Calculated properties

Compound; Symmetry; Case; Method; Remark; Result
reaction SiH₃CH₃* → SiH₂CH₃* + H* on Ru/Si-terminated CsCl-type RuSi(110); -; -; optB88-vdW//rev-vdW-DF2; not checked against measurements; ΔE_rxn (species adsorbed separately) -0.01 eV
c-C5H5(a) → c-[CCHCHCHCH](a) + H(a) on Mo(321); -; -; harmonic transition-state theory on RPBE//rev-vdW-DF2; -; "log10 of the forward rate constant in s⁻¹ at 200 °C 6.8; log10 of the forward rate constant in s⁻¹ at 300 °C 7.8; log10 of the forward rate constant in s⁻¹ at 400 °C 8.6; log10 of the reverse rate coefficient in s⁻¹ per surface site at 300 °C, for unit coverages of the reacting species 4.8"
C₆H₆_ads on copper (111); -; -; r2SCAN+rVV10//rev-vdW-DF2; the same calculation in rev-vdW-DF2 missed its lab check on binding energies; "Gibbs adsorption energy within the harmonic approximation at 200 °C and 10 Pa 0.28 eV; Gibbs adsorption energy within the harmonic approximation at 300 °C and 10 Pa 0.49 eV; Gibbs adsorption energy within the harmonic approximation at 400 °C and 10 Pa 0.71 eV"
Si dangling-bond centre with three Si neighbours near the interface of SiO₂ and Si₀.₇₅Ge₀.₂₅(001) strained to Si; -; 0.8 Å into the Si0.75Ge0.25 from interface 2, total charge 0, reaction: Si-H + H′2 → Si-H′ + HH′; r2SCAN+rVV10; "one path at one site in one model; the same calculation in HSE06 missed its lab check"; "forward reaction barrier 2.45 eV; reverse barrier 2.45 eV; energy of the final state relative to the initial state 0.00 eV"
surface-fluorinated wurtzite ZnO(101̄0), θ(F) = 11.9 nm⁻²; -; reaction Zn* + 2 F* + 2 iPrOH(g) → Zn vacancy + Zn(OiPr)2(g) + 2 HF(g) at a top Zn atom (originally bonded to 4 F and 1 O), 1.34 nm² slab cell; rev-vdW-DF2//r2SCAN+rVV10; "r2SCAN+rVV10 missed its lab check on which materials etch; the surface is metastable, as it has a lower form"; overall energy of reaction per atom etched 2.80 eV
gas-phase reaction Ru(CH2CHCH2)2(cod) → RuH(CH2CHCH2)(cod) + CH2CCH2; -; cod: 1,5-cyclooctadiene; transition-state theory on ωB97M-V with Lindemann falloff; "this method missed its lab check on main-group rates; the saddle lies below the separated products; a bond opens before this saddle, over an unknown barrier"; log10(k_max / s⁻¹) at 300 °C in 100 Pa N₂, with k_max an upper bound on the rate constant 0.1
one Cr atom on free-standing monolayer 1H-NbS2 with two S vacancies, one in each face and as close as they can be; -; -; r2SCAN+rVV10 on rev-vdW-DF2 geometries; "not checked against measurements; noisy, as this method makes the sheet falsely magnetic"; Eb for penetration through the sheet, from the landing site 2.36 eV
amorphous InGaZnO4 (cooled at 3 K/ps); -; "O atom (neighbours Zn at 1.92 Å (which has 4 O), Zn at 1.96 Å (4 O), In at 2.27 Å (5 O), In at 2.27 Å (6 O); 2.49 Å from the defect) at an O vacancy (charge +2; the missing O was bonded to 2 In and 1 Zn; nearest metals In at 2.2 Å, Zn at 2.5 Å, Ga at 2.9 Å, In at 3.4 Å and Zn at 3.5 Å), 1 eV broadening, energy scale calibrated to ZnO's measured peak"; r2SCAN with a full core hole; "not checked against measurements; a learned potential made the glass"; "cross section at the 1st of 4 maxima in the O K-edge NEXAFS spectrum 1.00 Mb; σ_abs at O K-edge peak 2 of 4 0.79 Mb; O K-edge absorption cross section at the 3rd of 4 peaks 0.64 Mb; σ_abs at the 4th of 4 O K-edge maxima 0.65 Mb"
perovskite KNbO3; -; (001) film at +1% biaxial strain, space group Amm2; GGA-PBEsol; not checked against measurements; "lowest optical phonon frequency ω(Γ) for the 20-atom cell with no LO-TO correction 65 1/cm; highest Γ-point optical phonon frequency (20-atom cell, without LO-TO splitting) 883 1/cm"
CHCHCHCCH(a) → CHCCHCHC(a) + H(a) on the Si-terminated (101̄2) face of NbSi₂; -; -; rev-vdW-DF2; this method missed its lab check; transition-state energy relative to the adsorbed reactant 0.85 eV
the reaction Ru(chd)(CO)3(g) + 8 Al(CH3)3(g) → RuAl6(s) + 2 AlH(CH3)2(g) + C6H6(g) + 3 CO(g) + 20 CH3(g); -; chd: 1,3-cyclohexadiene; r2SCAN+rVV10//rev-vdW-DF2; this method missed its lab check, putting depositions too far uphill; "electronic energy of reaction 33.91 eV; ΔG_rxn (200 °C, each gas at 1 bar) 20.91 eV; ΔG_rxn (300 °C, each gas at 1 bar) 18.63 eV; ΔG_rxn (400 °C, each gas at 1 bar) 16.39 eV"
CH₃C(CH₂)NCCH₂(ads) on NiSi₂(111) with Si termination; -; -; detailed balance with unit sticking on rev-vdW-DF2; this method missed its lab check on binding energies; "log10 k_des (s⁻¹) at 200 °C -5.4; log10 k_des (s⁻¹) at 300 °C -1.0; log10 k_des (s⁻¹) at 400 °C 2.0"
gas-phase Ru(CO)⁺ production via e⁻ + Ru(CO)₂ → Ru(CO)⁺ + CO + 2e⁻; -; -; ωB97M-V//ωB97X-D3(BJ); "not checked against measurements; unsure, as CCSD(T) disagrees"; 0 K thermochemical threshold energy 8.92 eV
CO2 adsorbed on Si-terminated ZrSi2(021) (axes c < a < b); -; -; RPBE//rev-vdW-DF2; the same calculation in rev-vdW-DF2 missed its lab check; "adsorbate binding energy (negative = attractive) 0.10 eV; E_form (ref. H₂O(g), CH₄(g), H₂(g)) 2.12 eV"
product complex of the gas-phase ligand exchange Mo(CH2CHCH2)Cp(CO)2 + SiH2Cl2 → MoCpCl(CO)2 + SiH2ClCH2CHCH2; -; singlet spin state; PW6B95-D3(BJ)//ωB97X-D3(BJ); not checked against measurements; H(298 K) − ΣH(free reactants, 298 K) 17.5 kJ/mol
N DB with two Si back bonds near the Si₃N₄/(001) Si interface; -; 4.4 angstroms inside the Si₃N₄ (amorphous) from interface 1; TASK; "one site in one model; shallow levels aren't counted"; stable defect charge state q from VBM to CBM of Si -1 e
4H-silicon carbide; -; phosphorus–fluorine defect pair (P_C–F_C), 4H phase, q = +2, C lattice site with 4 C–Si distances of 1.89 Å; r²SCAN; "such values missed their lab check; the frozen core may make Si's shifts 10 to 20% too large"; "initial-state Si 2p core-level binding energy shift relative to the pristine crystal for an atom 3.7 Å from the defect center 0.75 eV; initial-state Si 2p core-level binding energy shift relative to the pristine crystal for an atom 4.2 Å from the defect center 0.72 eV"
amorphous In-Ga-Zn oxide (In:Ga:Zn = 1:1:2); -; "Zn atom (neighbours O at 1.92, 1.93 and 2.04 Å; H at 1.70 Å; nearest metal Zn at 2.94 Å; 1.7 Å from the defect) at an O vacancy holding two H (charge 0; as two H on metals; the missing O was bonded to 2 In and 2 Zn; nearest metals Zn at 2.1 Å, Zn at 2.2 Å, In at 2.2 Å, In at 2.5 Å and Zn at 3.5 Å)"; LAK ΔSCF on r2SCAN geometries; "not checked against measurements; a learned potential made the glass"; Zn 2p core-level shift (CLS) from the mean Zn binding energy in the pristine film -0.20 eV
loss of one H atom from adsorbed N₂H₄ to the Ru(0001) surface, leaving NH₂NH* and H*, at an oxygen precoverage of 11.8 atoms per nm²; -; slab cell with a surface area of 1.02 nm²; harmonic transition-state theory on rev-vdW-DF2; this method missed its lab check on clean surfaces' barriers; "log10 of the forward rate constant in s⁻¹ at 200 °C -0.4; log10 of the forward rate constant in s⁻¹ at 300 °C 2.0; log10 of the forward rate constant in s⁻¹ at 400 °C 3.7; log10 of the reverse rate coefficient in s⁻¹ per surface site at 300 °C, for unit coverages of the reacting species 2.8"
amorphous indium zinc oxide with an atomic In:Zn ratio of 1:2; -; "In atom (bonded to 6 O; 3.75 Å from the defect) at an O vacancy holding one H (charge -1; as H on metal; the missing O was bonded to 4 In; nearest metals In at 1.9 Å, In at 2.2 Å, In at 2.3 Å, In at 2.7 Å and Zn at 2.9 Å)"; HSE06 on r2SCAN geometries; "such values missed their lab check, which had only other elements; a learned potential made the glass; it may ionize in a larger cell; metals trap two of the electrons, and in HSE06 such forms are almost never as stable as charge +1"; C_Q(¹¹⁵In) -93 MHz
strained SiO₂ etching by OH⁻(aq) (ring cluster Si(OH)₂O(SiH₂O)₂, Si-O bond broken at Si(OH)₂-O); -; microsolvated by 3 extra waters, 1 mol/L etchant, associative route; ωB97M-V/SMD//B3LYP-D4; this method missed its lab check; "Gibbs energy change ΔG for forming the prereaction complex from the separated reactants at 25 °C -16.9 kJ/mol; Gibbs free energy of the first transition state (Si-O bond formation and 2 H transfers) relative to the separated reactants at 25 °C 40.5 kJ/mol; ΔG of the adduct intermediate with respect to the separate reactants at 25 °C -0.5 kJ/mol; ΔG(isolated reactants → transition state 2) for cleavage of the Si–O bond at 25 °C 12.7 kJ/mol; ΔG of the product complex vs. separated reactants (25 °C) -29.4 kJ/mol"
the gas-phase dissociative ionization e⁻ + Sn(iPr)(NMe2) → Sn(NMe2)⁺ + iPr + 2 e⁻; -; -; r2SCAN-D4//ωB97X-D3(BJ); not checked against measurements; 0 K thermochemical threshold energy 8.22 eV
Mo₃B₂; P4/mbm, No. 127; single-crystalline, (001) top surface, in-plane current with I ⟂ [100], specularity parameter p = 0 at all surfaces; r2SCAN + a Boltzmann size-effect model; "not checked against measurements; its bulk resistivity comes from a calculation that missed its lab check"; "square-wire resistivity at 295 K and 5 nm linewidth 35.3 uOhm cm; square-wire resistivity at 295 K and 10 nm linewidth 26.8 uOhm cm; square-wire resistivity at 295 K and 20 nm linewidth 22.7 uOhm cm"
the gas-phase dissociative ionization e⁻ + BCl3(thf) → BCl2(thf) + Cl⁺ + 2 e⁻; -; thf: tetrahydrofuran; B2GP-PLYP-D3(BJ)//ωB97X-D3(BJ); not checked against measurements; 0 K thermochemical threshold energy 17.84 eV